First-principles data

We ran PBEsol on HSE06 geometries on a complex of a boron dopant on a gallium site and a gallium vacancy in wurtzite GaN (charge 0, spin 3/2, about C1 symmetry, nucleus: Ga with 4 N at 1.92 to 1.95 Å, 5.44 Å from the atom with the most spin) and found that its CQ(⁶⁹Ga) is 10.5 MHz and its site spin magnetisation (Voronoi-cell integration) is -0.002 electrons.